{"formula": "the second transition state in the aqueous cleavage of the Si-F bond of Si(OSiH3)2(OH)-F (a cluster model of fluorinated SiO2) by OH⁻", "case": "3 further explicit waters, etchant at 1 mol/L, associative path; at this point: Si-F breaks", "xc": "ωB97M-V/SMD//B3LYP-D4", "Si-F WBO (bond to leaving group)": 0.22, "charge of the central Si in Knizia's intrinsic atomic orbital scheme [e]": 1.90, "IAO partial charge of the leaving fluorine atom [e]": -0.65}
{"formula": "bare AlN(10-10)", "case": "surface Al atom (bonded to 3 N, and to N of the adsorbate; level with the adsorbate-free surface's top heavy atom) beside intact adsorbed HNMe2, coverage 1.08 per nm²", "xc": "HSE06 ΔSCF on r2SCAN+rVV10 geometries", "remark": "its lab check passed, but had no case like this; its calibration, in a metal, may not carry over", "BE(Al 2p3/2) relative to E_vac of the surface prior to adsorption (single-line experimental calibration) [eV]": 77.67}
{"formula": "wurtzite CdS", "sg": "P63mc", "case": "cobalt interstitial (Co_{i})", "xc": "DD-RSH-CAM", "remark": "a lower state may be missing; less sure for a partly filled d or f shell; this method missed its lab check", "(2+/1+) defect level above the top of the valence band [eV]": 2.29, "(2+/1+) defect level below the bottom of the conduction band [eV]": 0.52}
{"formula": "3C-SiC", "sg": "F-43m", "case": "Al on C's site", "xc": "r2SCAN with HSE06 band edges", "remark": "this method missed its lab check on levels", "zero-phonon line energy E_ZPL for capture of a hole by the defect with charge -1 [eV]": 1.96, "relaxation energy E_rel (hole capture, initial charge -1) [eV]": 0.30, "average phonon energy for hole capture in charge state -1 [meV]": 78, "lower limit of the Huang-Rhys parameter for hole capture at q = -1": 3.8, "classical barrier height Eb for nonradiative h⁺ capture at q = -1 [eV]": 2.29, "full width at half maximum of the emission band at 300 K for hole capture at charge -1 [eV]": 0.38}
{"formula": "LiSr2Ge3", "sg": "Fddd", "case": "r2SCAN structure, axes a < b < c", "xc": "r2SCAN+SOC + Boltzmann transport with a constant mean free path", "remark": "not checked against measurements; its Fermi surface is small, so slight doping could change this greatly", "orbital MR (B ⊥ I, Bλ = 100 T nm, three-axis average) [%]": 3.3, "orbital MR (B ⊥ I, Bλ = 1000 T nm, three-axis average) [%]": 130, "orbital contribution to the longitudinal magnetoresistance at Bλ = 100 T nm, averaged over x, y and z [%]": 1.2, "orbital contribution to the longitudinal magnetoresistance at Bλ = 1000 T nm, averaged over x, y and z [%]": 15}
{"formula": "the reaction Co(iPr-dad)2(g) + 4 SiH3Cl(g) → CoSi2(s) + 8/3 CH3CCH(g) + 2 SiCl2(g) + 2 CH3CN(g) + C2H4(g) + 2 HCN(g) + 32/3 H2(g)", "case": "iPr-dad: 1,4-diisopropyl-1,4-diazabutadiene", "xc": "ωB97M(2) with measured sublimation enthalpies and rev-vdW-DF2's formation energy of the solid", "remark": "the same calculation in ωB97M-V missed its lab check", "reaction enthalpy at 298 K [eV]": 11.52}
{"formula": "gas-phase dissociation GaCl2(NHtBu) → GaCl(NHtBu) + Cl", "xc": "r2SCAN-D4//ωB97X-D3(BJ)", "remark": "not checked against measurements", "BDE at 0 K [eV]": 4.26}
{"formula": "gas-phase dissociation MoO2Cl(OiPr) → MoOCl(OiPr) + O", "xc": "ωB97M-V//ωB97X-D3(BJ)", "remark": "not checked against measurements", "BDE at 0 K [eV]": 6.05}
{"formula": "Mo(110), with half a layer of O in threefold hollows (2×1)", "case": "surface Mo atom (bonded to O and 10 Mo, and to 2 F of the adsorbate; 1.1 Å below the adsorbate-free surface's top heavy atom) beside intact adsorbed MoF6, coverage 0.89 per nm²", "xc": "RPBE ΔSCF on r2SCAN+rVV10 geometries", "remark": "its lab check passed, but had no case like this; partly dissociated, with a bond stretched by over 18%; at best metastable, as a reacted form is lower; a bond of the surface opens", "Mo 3d5/2 core-level binding energy relative to EF (calibrated against one experimental peak) [eV]": 228.34, "Mo 3d5/2 CLS relative to the substrate component [eV]": 0.44}
{"formula": "Si", "sg": "Fd-3m", "case": "(111) cleavage through a layer of substitutional S on Si sites, 1.95 S per nm² or 1 per 4 primitive cells of the plane, neutral cell, cut between atomic planes 2.36 Å apart", "xc": "HSE06 on r2SCAN geometries", "remark": "not checked against measurements; may depend on the slab's thickness; less certain, as the guest may lift the face's reconstruction", "segregation energy per S atom from the bulk to the relaxed fracture surface (negative for an embrittler) [eV]": -2.01, "relative shift of the relaxed separation work from the pure-crystal value [%]": -20.6, "ideal work of separation to form two relaxed surfaces [J/m^2]": 2.43}
{"formula": "the second intermediate in the aqueous cleavage of the Si-O bond of Si(OH)3-OSi(OH)3 (a cluster model of SiO2) by HF with H3PO4", "case": "3 further explicit waters, etchant at 1 mol/L, its parts already together, associative path; at this point: adduct", "xc": "ωB97M-V/SMD//B3LYP-D4", "Si-O WBO (bond to leaving group)": 0.38, "charge of the central Si in Knizia's intrinsic atomic orbital scheme [e]": 1.94, "IAO partial charge of the leaving oxygen atom [e]": -0.87, "Wiberg bond order (WBO) of the new silicon–fluorine bond": 0.53}
{"formula": "α-cristobalite SiO2(101) with 4.9 single silanols per nm²", "case": "band of the O-H stretch of weakly hydrogen-bonded OH bonded to Si (the lower in wavenumber of 2 such; one mode per cell) at the reacting site after the step O-H* + HfBr4 → O-HfBr3* + HBr, 1.6 nm² cell", "xc": "rev-vdW-DF2", "remark": "the product may have lower forms", "mean bond length ⟨r⟩ of the stretching bonds [Å]": 0.981}
{"formula": "Nb3Al2C", "sg": "P4132", "case": "r2SCAN structure", "xc": "LAK + Boltzmann transport with a constant mean free path", "remark": "the same calculation in r2SCAN missed its lab check", "apparent carrier concentration from the magnitude of the mean Hall coefficient at 295 K [×10²² cm⁻³]": 0.530, "Hall mobility per nanometre of carrier mean free path (T = 295 K) [cm² V⁻¹ s⁻¹]": 3.47}
{"formula": "an interstitial N2 molecule in amorphous In2O3", "case": "Fermi level at the conduction band minimum, against N2 gas", "xc": "r²SCAN", "remark": "a learned potential made the glass; not checked against measurements; without dispersion", "site-to-site spread (1σ) in formation energy next to voids for charge state 0 [eV]": 0.27}
{"formula": "the gas-phase addition MoO2Cl2 + CH3OH → MoO(CH3O)(OH)Cl2", "xc": "PW6B95-D3(BJ)//ωB97X-D3(BJ)", "remark": "not checked against measurements", "reaction enthalpy ΔHr (298 K) [kJ mol⁻¹]": -27.6}
{"formula": "isolated neutral Na–Ir atom pair", "case": "lowest electronic state found, the interaction energy over the bare nuclei's repulsion", "xc": "scalar-relativistic r2SCAN", "remark": "not checked against measurements; lacks spin-orbit coupling, which matters here", "screening function χ at an internuclear separation of 1.5 Å": 0.00122, "screening function χ at an internuclear separation of 1.6 Å": 0.000818, "screening function χ at an internuclear separation of 1.8 Å": 0.000266, "screening function χ at an internuclear separation of 2 Å": -5.62e-05, "screening function χ at an internuclear separation of 2.2 Å": -0.000259}
{"formula": "Si(OSiH3)3-H + H3PO4(aq) (Si–H cleavage, Si native oxide cluster model)", "case": "3 further explicit waters, etchant at 1 mol/L, associative path", "xc": "PBE0-D3(BJ)/SMD//B3LYP-D4", "remark": "this method missed its lab check", "Gibbs free energy of association of the separated reactants into the reactant complex at 25 °C [kJ mol⁻¹]": 33.4, "free energy ΔG of the reaction intermediate referenced to infinitely separated reactants (adduct, 25 °C) [kJ mol⁻¹]": 62.5, "G(TS2) − G(separated reactants) for the Si–H bond-breaking and H-transfer step at 25 °C [kJ mol⁻¹]": 97.8, "product-complex free energy at 25 °C, referenced to the free reactants [kJ mol⁻¹]": -63.7}
{"formula": "Cu", "sg": "Fm-3m", "case": "solute W on the (111) surface, unreconstructed, with the B step (close-packed, with a triangular microfacet), on the vicinal (332) surface with terraces 11.7 Å wide, one W per 7.6 Å of step, with W as an adatom on the terrace, in an fcc hollow", "xc": "GGA-PBEsol", "height h above the ideal (unrelaxed) terrace [Å]": 1.79, "shortest tungsten-copper distance [Å]": 2.41}
{"formula": "defect complex of an oxygen vacancy and an added nitrogen atom near the a-SiO2/a-InGaZnO4 heterointerface (model 2)", "case": "0.5 Å into the amorphous InGaZnO4 from interface 1", "xc": "TASK", "remark": "one site in one model; the glass itself may hold the carrier; the same calculation in HSE06 missed its lab check", "trap energy ET − EV for the 0/-1 transition, with respect to the a-InGaZnO4 valence band [eV]": 0.94}
{"formula": "In-Ga-Zn oxide (amorphous, 2:2:1 metal atomic ratio)", "case": "Zn atom (bonded to 4 O; 3.26 Å from the defect) at interstitial H (charge -1; as a hydroxyl; nearest metals Zn at 2.4 Å, In at 2.7 Å, In at 2.8 Å, Ga at 2.9 Å and In at 3.1 Å)", "xc": "HSE06 on r2SCAN geometries", "remark": "such values missed their lab check; a learned potential made the glass; metals trap two of the electrons, and in HSE06 such forms are almost never as stable as charge +1; the sign means little, as η is near 1", "⁶⁷Zn NMR quadrupolar coupling parameter C_Q [MHz]": 16.0}
{"formula": "cluster of 2 rhodium atoms on an octahedrally coordinated (1T) SnS2 monolayer", "case": "lowest form found, unreacted with the surface", "xc": "HSE06+D3(BJ)//r2SCAN+rVV10", "remark": "the same calculation in r2SCAN+rVV10 missed its lab check; rests on an intact structure that is metastable against reacting with the surface; the flat form isn't level", "Eb/n relative to isolated adatoms (positive = attractive) [eV]": -0.59, "adatom detachment energy (one atom, final state an isolated adatom) [eV]": -1.18, "E_bind per atom, free-atom reference (positive = stable) [eV]": 3.66}
{"formula": "bare monoclinic-phase HfO2 (001) substrate", "case": "F atom (in F5W; bonded to W; one of 2 alike) of reacted WF6 (split into F5OW (with O from the slab, on Hf) and F (on Hf)), coverage 0.95 per nm²", "xc": "PBEsol ΔSCF on r2SCAN+rVV10 geometries", "remark": "its lab check passed, but had no case like this; the surface is metastable, as it has a lower form; other products may be lower; less sure, as electrons probably drifted into a level that the hole pulls down", "BE(F 1s) relative to E_vac of the surface prior to adsorption (single-line experimental calibration) [eV]": 692.27}
{"formula": "antipolar o-ZrO2 (Pbca) doped with 12.5 cat.% Ta and with N on 6.25% of the anion sites", "case": "stress-free, one quasi-random Zr28Ta4O60N4 cell", "xc": "r2SCAN+rVV10", "volume/cation [Å^3]": 33.32}
{"formula": "bare rutile TiO2(110)", "case": "etch step *OH + *OH → *O + H2O(g) (H2O forming from OH and a neighbouring OH; once the site has reacted with 2 HBr), 1.15 nm² cell", "xc": "r2SCAN+rVV10", "remark": "sensitive to the slab's thickness; the initial surface may have a lower form", "ZPE correction to Ea [eV]": -0.10, "zero-point correction to the reaction energy to the separated products [eV]": -0.07}